crystal & case & method & remark & result \\
\hline
gas-phase reaction La(thd)3 → La(thd)2 + thd & thd: 2,2,6,6-tetramethyl-3,5-heptanedionato & r2SCAN-D4//PBE0-D3(BJ) & not checked against measurements; the functionals disagree widely & ΔH$_{diss}$(298 K) of the bond 475.7 kJ mol⁻¹ \\
gas-phase reaction Ir(iPr-amd)(CO)2 → Ir(iPr-amd)(CO) + CO & iPr-amd: N,N'-diisopropylacetamidinato & PBE0-D3(BJ) & not checked against measurements & ΔH$_{diss}$(298 K) of the bond 296.0 kJ mol⁻¹; reaction entropy at 298 K and 1 bar 156 J/(mol K) \\
gas-phase reaction AlCl2(OtBu) → AlCl(OtBu) + Cl & - & r2SCAN-D4//PBE0-D3(BJ) & not checked against measurements & ΔH$_{diss}$(298 K) of the bond 481.1 kJ mol⁻¹ \\
the gas-phase reaction Si(NiPr2)(OMe)3 → Si(OMe)3 + NiPr2 & - & ωB97M(2)//PBE0-D3(BJ) & not checked against measurements & ΔH$_{diss}$(298 K) of the bond 427.1 kJ mol⁻¹ \\